[DFT-PBEsol] TaTiScO6 [No. 12]: magnetization M = 0.00 μ_B/atom
[PET-OMat, quasi-harmonic to first order, on a structure that the potential relaxed and DFT didn't] AlRhLaSi2 [No. 107]: αc (300 K, MLIP) = 15.7 ppm/K